Calculated properties

## Li₄AgAu₃Se₄ [No. 12]
GGA-PBEsol results
wavenumber of the lowest-lying optical phonon at the Brillouin zone centre (negative if imaginary): -32.23 cm-1
direction-averaged optical dielectric constant: 6.911
n_avg (long-wavelength limit, mean over directions): 2.629

## K₂CdBr₂Cl₂ [No. 12]
GGA-PBEsol results
volume per atom: 29.8 Å3/atom